First-principles data

Compound & Space group & Case & Functional & Density of states within about 0.4 eV of the Fermi level [states/eV per atom] \\
\hline
TaMo$_{3}$Se$_{7}$Te & P1, triclinic & substitutional As impurity at the Se site (site 1 of 7), 1-in-14 replacement & GAM & 0.476 \\